Simulation summary

* ScAsSe(001) surface (Pnma, orthorhombic), t_film = 9.0 Å: HSE06 calculated bandgap 0.7 eV